Computed values

Q: What does r²SCAN give for Fe at an interstitial site (Fe$_{\mathrm{i}}$) in cubic diamond (C) (in the lowest form on its migration path) (remark: this method missed its lab check)?
A: The minimum eigenvalue of the elastic dipole tensor P(q = +1), electron chemical potential at the VBM (positive for a defect that expands the host) is 20.2 eV, the elastic dipole tensor, middle principal component, q = +1, E$_F$ at VBM, positive if the defect expands the lattice is 36.4 eV and the maximum eigenvalue of the elastic dipole tensor P$_{ij}$ for q = +1 and E$_F$ = E$_{VBM}$ (positive = expansive) is 72.2 eV.

Task: estimate the DD-r2SCAN result for W on Ga's site in wurtzite GaN (P63mc) (in its lowest form at each charge) (remark: not checked against measurements).
Answer: minimum eigenvalue of the elastic dipole tensor P(q = +1), electron chemical potential at the VBM (positive for a defect that expands the host) 2.6 eV, elastic dipole tensor, middle principal component, q = +1, E$_F$ at VBM, positive if the defect expands the lattice 9.1 eV and maximum eigenvalue of the elastic dipole tensor P$_{ij}$ for q = +1 and E$_F$ = E$_{VBM}$ (positive = expansive) 9.1 eV

Task: estimate the r²SCAN result for the F-F pair (F$_{\mathrm{i}}$–F$_{\mathrm{C}}$) in 4H-SiC (in its lowest form at each charge) (remark: not checked against measurements).
Answer: minimum eigenvalue of the elastic dipole tensor P(q = +2), electron chemical potential at the VBM (positive for a defect that expands the host) 5.9 eV, elastic dipole tensor, middle principal component, q = +2, E$_F$ at VBM, positive if the defect expands the lattice 11.1 eV and maximum eigenvalue of the elastic dipole tensor P$_{ij}$ for q = +2 and E$_F$ = E$_{VBM}$ (positive = expansive) 27.5 eV

Task: estimate the r²SCAN result for B on Si's site next to interstitial C in diamond cubic Si (Fd-3m) (in its lowest form at each charge).
Answer: minimum eigenvalue of the elastic dipole tensor P(q = -1), electron chemical potential at the VBM (positive for a defect that expands the host) -10.1 eV, elastic dipole tensor, middle principal component, q = -1, E$_F$ at VBM, positive if the defect expands the lattice -5.5 eV and maximum eigenvalue of the elastic dipole tensor P$_{ij}$ for q = -1 and E$_F$ = E$_{VBM}$ (positive = expansive) 8.1 eV

Q: What does DD-r2SCAN give for the F-C pair (FO–CO) in orthorhombic HfO$_2$ (Pca2$_1$, orthorhombic) (in its lowest form at each charge) (remark: not checked against measurements)?
A: The minimum eigenvalue of the elastic dipole tensor P(q = -1), electron chemical potential at the VBM (positive for a defect that expands the host) is 4.0 eV, the elastic dipole tensor, middle principal component, q = -1, E$_F$ at VBM, positive if the defect expands the lattice is 13.5 eV and the maximum eigenvalue of the elastic dipole tensor P$_{ij}$ for q = -1 and E$_F$ = E$_{VBM}$ (positive = expansive) is 15.3 eV.

Q: What does r²SCAN give for an In atom occupying a Ta lattice site (InTa) in theta-TaN (remark: not checked against measurements)?
A: The algebraically smallest eigenvalue of P$_{ij}$, the elastic dipole tensor (positive if the crystal expands) is 8.8 eV, the median of the three elastic dipole tensor eigenvalues (positive when the crystal tends to expand) is 8.8 eV and the elastic dipole tensor, max. principal value (> 0 for expansion) is 12.3 eV.

Task: estimate the r²SCAN result for Zn at an interstitial site (Zn$_{\mathrm{i}}$) in low quartz (SiO$_2$) (in the lowest form on its migration path) (remark: not checked against measurements).
Answer: minimum eigenvalue of the elastic dipole tensor P(q = +2), electron chemical potential at the VBM (positive for a defect that expands the host) -0.7 eV, elastic dipole tensor, middle principal component, q = +2, E$_F$ at VBM, positive if the defect expands the lattice 0.3 eV and maximum eigenvalue of the elastic dipole tensor P$_{ij}$ for q = +2 and E$_F$ = E$_{VBM}$ (positive = expansive) 3.3 eV

Q: What does HSE06 give for an Al-site vacancy (VAl) in α-Al$_2$O$_3$ (R-3c, rhombohedral) (in its lowest form at each charge) (remark: not checked against measurements)?
A: The minimum eigenvalue of the elastic dipole tensor P(q = -3), electron chemical potential at the VBM (positive for a defect that expands the host) is -0.6 eV, the elastic dipole tensor, middle principal component, q = -3, E$_F$ at VBM, positive if the defect expands the lattice is 16.9 eV and the maximum eigenvalue of the elastic dipole tensor P$_{ij}$ for q = -3 and E$_F$ = E$_{VBM}$ (positive = expansive) is 16.9 eV.

Task: estimate the HSE06 result for C on N's site in wurtzite AlN (P63mc) (in its lowest form at each charge) (remark: not checked against measurements).
Answer: minimum eigenvalue of the elastic dipole tensor P(q = +1), electron chemical potential at the VBM (positive for a defect that expands the host) 1.0 eV, elastic dipole tensor, middle principal component, q = +1, E$_F$ at VBM, positive if the defect expands the lattice 7.5 eV and maximum eigenvalue of the elastic dipole tensor P$_{ij}$ for q = +1 and E$_F$ = E$_{VBM}$ (positive = expansive) 9.4 eV

Q: What does HSE06 give for the vacancy-Ga pair (VO–GaSn) in rutile SnO$_2$ (P4$_2$/mnm, tetragonal) (in its lowest form at each charge) (remark: the supercell may bias an open shell's anisotropy; not checked against measurements)?
A: The minimum eigenvalue of the elastic dipole tensor P(q = +2), electron chemical potential at the VBM (positive for a defect that expands the host) is -18.0 eV, the elastic dipole tensor, middle principal component, q = +2, E$_F$ at VBM, positive if the defect expands the lattice is -0.7 eV and the maximum eigenvalue of the elastic dipole tensor P$_{ij}$ for q = +2 and E$_F$ = E$_{VBM}$ (positive = expansive) is 12.9 eV.

Task: estimate the PBEsol result for F on N's site next to a vacancy of N in rock-salt TiN (Fm-3m) (in the lowest form on its migration path) (remark: a rival form or path lies close; not checked against measurements).
Answer: algebraically smallest eigenvalue of P$_{ij}$, the elastic dipole tensor (positive if the crystal expands) 5.8 eV, median of the three elastic dipole tensor eigenvalues (positive when the crystal tends to expand) 7.0 eV and elastic dipole tensor, max. principal value (> 0 for expansion) 8.2 eV

Task: estimate the HSE06 result for a vacancy of O in monoclinic ZrO2 (P21/c) (in its lowest form at each charge) (remark: not checked against measurements).
Answer: lowest eigenvalue of the elastic dipole tensor in charge state 0 (positive for lattice expansion) -2.2 eV, intermediate eigenvalue of the elastic dipole tensor in charge state 0 (positive for lattice expansion) -0.2 eV and largest principal value of the elastic dipole tensor in charge state 0 (positive for lattice expansion) 0.1 eV

Task: estimate the RPBE result for a Rh atom occupying an Al lattice site (RhAl) in θ-CuAl$_2$ (remark: not checked against measurements).
Answer: algebraically smallest eigenvalue of P$_{ij}$, the elastic dipole tensor (positive if the crystal expands) -7.5 eV, median of the three elastic dipole tensor eigenvalues (positive when the crystal tends to expand) -1.5 eV and elastic dipole tensor, max. principal value (> 0 for expansion) -0.1 eV

Task: estimate the DD-r2SCAN result for a Ge atom occupying a N lattice site (GeN) in β-Si$_3$N$_4$ (P6$_3$/m, hexagonal) (in its lowest form at each charge) (remark: not checked against measurements).
Answer: minimum eigenvalue of the elastic dipole tensor P(q = -1), electron chemical potential at the VBM (positive for a defect that expands the host) 3.9 eV, elastic dipole tensor, middle principal component, q = -1, E$_F$ at VBM, positive if the defect expands the lattice 25.5 eV and maximum eigenvalue of the elastic dipole tensor P$_{ij}$ for q = -1 and E$_F$ = E$_{VBM}$ (positive = expansive) 34.2 eV

Task: estimate the HSE06 result for the vacancy-F pair (VGe–FO) in tetragonal GeO$_2$ (in its lowest form at each charge) (remark: the supercell may bias an open shell's anisotropy; not checked against measurements).
Answer: minimum eigenvalue of the elastic dipole tensor P(q = -2), electron chemical potential at the VBM (positive for a defect that expands the host) 2.0 eV, elastic dipole tensor, middle principal component, q = -2, E$_F$ at VBM, positive if the defect expands the lattice 9.5 eV and maximum eigenvalue of the elastic dipole tensor P$_{ij}$ for q = -2 and E$_F$ = E$_{VBM}$ (positive = expansive) 15.0 eV

Q: What does DD-r2SCAN give for a Mg-site vacancy (VMg) in cubic MgO (Fm-3m, cubic) (in its lowest form at each charge) (remark: the supercell may bias an open shell's anisotropy; not checked against measurements)?
A: The minimum eigenvalue of the elastic dipole tensor P(q = -1), electron chemical potential at the VBM (positive for a defect that expands the host) is 2.1 eV, the elastic dipole tensor, middle principal component, q = -1, E$_F$ at VBM, positive if the defect expands the lattice is 4.2 eV and the maximum eigenvalue of the elastic dipole tensor P$_{ij}$ for q = -1 and E$_F$ = E$_{VBM}$ (positive = expansive) is 4.2 eV.

Q: What does DD-r2SCAN give for the vacancy-O pair (VN–ON) in sinoite (Si$_2$N$_2$O) (in its lowest form at each charge) (remark: not checked against measurements)?
A: The lowest eigenvalue of the elastic dipole tensor in charge state 0 (positive for lattice expansion) is -21.6 eV, the intermediate eigenvalue of the elastic dipole tensor in charge state 0 (positive for lattice expansion) is 0.4 eV and the largest principal value of the elastic dipole tensor in charge state 0 (positive for lattice expansion) is 13.1 eV.

Q: What does r²SCAN give for Au at an interstitial site (Au$_{\mathrm{i}}$) in monoclinic InGaZnO$_4$ (P2/m, monoclinic) (with its cations ordered, in the lowest form on its migration path) (remark: depends on the cell's size; a rival form or path lies close; not checked against measurements)?
A: The minimum eigenvalue of the elastic dipole tensor P(q = +1), electron chemical potential at the VBM (positive for a defect that expands the host) is 21.0 eV, the elastic dipole tensor, middle principal component, q = +1, E$_F$ at VBM, positive if the defect expands the lattice is 29.1 eV and the maximum eigenvalue of the elastic dipole tensor P$_{ij}$ for q = +1 and E$_F$ = E$_{VBM}$ (positive = expansive) is 36.0 eV.

Task: estimate the PBEsol result for Ge on Si's site in α-MoSi2 (I4/mmm) (remark: not checked against measurements).
Answer: algebraically smallest eigenvalue of P$_{ij}$, the elastic dipole tensor (positive if the crystal expands) 2.9 eV, median of the three elastic dipole tensor eigenvalues (positive when the crystal tends to expand) 2.9 eV and elastic dipole tensor, max. principal value (> 0 for expansion) 3.7 eV

Q: What does r²SCAN give for a Be atom occupying a Ni lattice site (BeNi) in MnP-type NiSi (Pnma, orthorhombic) (remark: not checked against measurements)?
A: The algebraically smallest eigenvalue of P$_{ij}$, the elastic dipole tensor (positive if the crystal expands) is -1.4 eV, the median of the three elastic dipole tensor eigenvalues (positive when the crystal tends to expand) is 0.3 eV and the elastic dipole tensor, max. principal value (> 0 for expansion) is 2.3 eV.

Q: What does PBEsol give for Pd at an interstitial site (Pd$_{\mathrm{i}}$) in monoclinic Ga$_2$O$_3$ (in the lowest form on its migration path) (remark: not checked against measurements)?
A: The lowest eigenvalue of the elastic dipole tensor in charge state 0 (positive for lattice expansion) is 13.1 eV, the intermediate eigenvalue of the elastic dipole tensor in charge state 0 (positive for lattice expansion) is 19.9 eV and the largest principal value of the elastic dipole tensor in charge state 0 (positive for lattice expansion) is 21.8 eV.

Task: estimate the r²SCAN result for the O-Si pair (O$_{\mathrm{i}}$–Si$_{\mathrm{Hf}}$) in monoclinic ordered Hf$_{0.5}$Zr$_{0.5}$O$_2$ (Pc, monoclinic) (an ordered alloy, in its lowest form at each charge) (remark: not checked against measurements).
Answer: minimum eigenvalue of the elastic dipole tensor P(q = +2), electron chemical potential at the VBM (positive for a defect that expands the host) 3.8 eV, elastic dipole tensor, middle principal component, q = +2, E$_F$ at VBM, positive if the defect expands the lattice 12.8 eV and maximum eigenvalue of the elastic dipole tensor P$_{ij}$ for q = +2 and E$_F$ = E$_{VBM}$ (positive = expansive) 18.8 eV

Task: estimate the r²SCAN result for a Ta atom occupying a Si lattice site (TaSi) in zinc blende Si$_{0.5}$Ge$_{0.5}$ (F-43m, cubic) (an ordered alloy, in its lowest form at each charge) (remark: not checked against measurements).
Answer: minimum eigenvalue of the elastic dipole tensor P(q = +1), electron chemical potential at the VBM (positive for a defect that expands the host) -10.7 eV, elastic dipole tensor, middle principal component, q = +1, E$_F$ at VBM, positive if the defect expands the lattice -0.1 eV and maximum eigenvalue of the elastic dipole tensor P$_{ij}$ for q = +1 and E$_F$ = E$_{VBM}$ (positive = expansive) 7.4 eV